Calculated properties

Q: What does r2SCAN+D4 give for monoclinic AgLiCdO2 (space group C2/m)?
A: The average electron effective mass is 0.16 m_e.

Task: estimate the PET-OMat-S (machine-learned potential) result for tetragonal Sr2LaNi (space group P4mm) (remark: without LO-TO splitting).
Answer: highest Γ-point phonon frequency 132 cm⁻¹

Task: estimate the hybrid DFT (HSE06) result for monoclinic Y2C3N6 (space group C2/m).
Answer: formation energy from the elements -0.85 eV per atom

Task: estimate the hybrid DFT (HSE06) result for Ca5SSe4 (space group Immm) (remark: doubtful: it includes the strain energy of another functional's geometry).
Answer: formation energy from the elements -2.23 eV per atom

Q: What does DFT (r2SCAN) give for YLuInF7 (space group Amm2)?
A: The crystal density is 5.073 g cm⁻³, the average nearest-neighbor distance is 2.261 Å, the unit cell dimension a is 4.306 Å, the b-axis lattice constant is 6.942 Å, the c-axis length is 11.21 Å and the ⟨d⟩ from the Y site to its 7 NNs is 2.217 Å.

Q: What does DFT (PBEsol) give for GaAlP2 (space group P21/m) (remark: without LO-TO splitting)?
A: The highest Γ-point phonon frequency is 457 cm⁻¹.

Task: estimate the PET-OMat-S (machine-learned potential) result for tetragonal Hf2Sn (space group I4/mcm).
Answer: formation energy from the elements -0.29 eV per atom

Task: estimate the DFT (r2SCAN) result for monoclinic MgPb5SSe5 (space group P2/m) ((001) in-plane biaxial strain of +1.5%).
Answer: ΔE vs. the undeformed cell 2.830 meV per atom and mean in-plane stress (negative in compression) 1.084 GPa

Task: estimate the hybrid DFT (HSE06) result for monoclinic Si6CSn2Ge3 (space group C2) (under biaxial strain of +1.6% in the (001) plane, other dimensions fixed).
Answer: computed electronic band gap 0.46 eV

Task: estimate the hybrid DFT (HSE06) result for NaAg3ZrSe4 (space group P-43m) (-2% biaxial strain in the (111) plane).
Answer: computed electronic band gap 2.15 eV

Task: estimate the DFT (PBEsol) result for cubic perovskite strontium ferrate(IV).
Answer: volume per atom 10.8 Å³ per atom

Task: estimate the DFT (r2SCAN) result for tetragonal AuAg2Zn (space group P4/mmm) (at the lattice parameters of AuCu2Zn).
Answer: D(E) averaged from about 0.2 eV below to about 0.2 eV above EF 0.247 states/eV per atom, mean Fermi velocity ⟨vF⟩ 10.96 10⁵ m/s, direction-averaged Drude plasma frequency 8.818 eV, Drude ħω_p (ab-plane component) 9.057 eV, Drude plasma energy ħω_p along the c axis 8.318 eV and product of resistivity and electron mean free path, averaged over directions 8.339 10⁻¹⁶ Ω m²

Task: estimate the DFT (r2SCAN) result for NaKZnS2 (space group P3m1).
Answer: computed Eg^dir 0.801 eV

Q: What does DFT (r2SCAN) give for orthorhombic KNa2ZnH5 (space group Immm) ((001) in-plane biaxial strain of -1.5%)?
A: The min. optical phonon freq. at Γ (imag. as negative) is 83.52 cm⁻¹, the direction-averaged optical dielectric constant is 3.836 and the zero-frequency electronic refractive index (directional average) is 1.958.

Task: estimate the DFT (r2SCAN) result for hexagonal YInS2 (space group P6_3/mmc).
Answer: average electron effective mass 0.44 m_e

Q: What does r2SCAN+D3(BJ) give for tetragonal ordered LiCl0.5Br0.5 (space group P-4m2) (at 0.5 gigapascals)?
A: The ε(0) is 4.3.

Q: What does OFR2 give for tetragonal BeZnS2 (space group P-4m2)?
A: The average electron effective mass is 0.42 m_e.

Task: estimate the DFT (PBEsol) result for OsSi4P4 (space group P1) (+3% uniaxial strain along [010]).
Answer: volume per atom 16.9 Å³ per atom

Task: estimate the DFT (PBEsol) result for TiPd5Sb (space group P4/mmm).
Answer: C33 218.1 GPa, C44 62.67 GPa, VRH Poisson's ratio 0.350, vL (polycrystal) 4.851 km s⁻¹, shear sound speed (polycrystalline) 2.332 km s⁻¹ and Debye characteristic temperature from elastic data 307.4 K

Task: estimate the DFT (r2SCAN) result for Y2ZnFe3 (space group R-3m).
Answer: D(E) averaged from about 0.2 eV below to about 0.2 eV above EF 1.145 states/eV per atom, degree of spin polarisation around EF -53.67 % and max. atomic spin moment ms 2.609 μ_B

Task: estimate the Stillinger-Weber (force field) result for monoclinic CdHg2ZnTe3S (space group Cm).
Answer: bulk modulus B 50 GPa

Task: estimate the HSE12s result for rhombohedral Ga4BP4Sb (space group R3m).
Answer: computed electronic band gap 0.00 eV

Q: What does PBEsol+D3 give for rhombohedral K4AgCl5 (space group R-3m) (remark: without LO-TO splitting)?
A: The highest Γ-point phonon frequency is 215 cm⁻¹.

Q: What does hybrid DFT (HSE06) give for rhombohedral ordered Ti0.5Hf0.5N (space group R-3m)?
A: The computed electronic band gap is 0.00 eV.

Q: What does N12 give for In2Ga3P4Sb (space group Cm)?
A: The formation energy from the elements is -0.25 eV per atom.

Task: estimate the DFT (r2SCAN) result for BaLaCoO4 (space group I4mm) (remark: doubtful: two programs disagree under PBEsol).
Answer: c-axis length 13.91 Å

Q: What does PET-MAD-S 1.6+D3(BJ) (machine-learned potential) give for cubic YPdAs (space group F-43m)?
A: The formation energy from the elements is -1.26 eV per atom.

Task: estimate the DFT (r2SCAN) result for trigonal CaAg2Se2 (space group P-3m1).
Answer: average electron effective mass 0.14 m_e

Q: What does DFT (r2SCAN) give for rhombohedral Ca2HgZnTe4 (space group R3m)?
A: The formation energy from the elements is -0.95 eV per atom.

Task: estimate the DFT (PBEsol) result for Sr2MgLi (space group P4mm).
Answer: D(E) averaged from about 0.2 eV below to about 0.2 eV above EF 0.621 states/eV per atom, mean Fermi velocity ⟨vF⟩ 3.769 10⁵ m/s, polycrystalline shear modulus in the Voigt-Reuss-Hill approximation 11.79 GPa, modulus of elasticity (Hill average) 28.54 GPa, C11 26.55 GPa and C12 10.48 GPa

Q: What does DFT (PBEsol) give for tetragonal strontium indium sulfide (space group I422)?
A: The ε(0) is 12.5.

Task: estimate the DFT (PBEsol) result for monoclinic Rb2Li2PbO4 (space group C2/m) (remark: without LO-TO splitting).
Answer: highest Γ-point phonon frequency 576 cm⁻¹